MnCuYTe₃ in Cmcm by LDA → net spin moment 0.80 μB/atom